Simulation summary

Within r2SCAN+rVV10, the reaction As(CH3)3(g) → As(CH3)2* + CH3* (dissociative adsorption; As(CH3)2 goes to the Sb atom and CH3 to the Ga atom) at two bonded surface atoms (bare Ga and bare Sb) on clean GaSb(110) surface (1.58 nm² cell) is found to have a As-Sb distance at the transition state (a bond that the reaction forms) of 3.21 Å, a C-Ga distance at the transition state (a bond that the reaction forms) of 2.10 Å, a As-C distance at the transition state (a bond that the reaction breaks) of 2.85 Å and a lower bound on the transition state's imaginary frequency of 52 cm-1.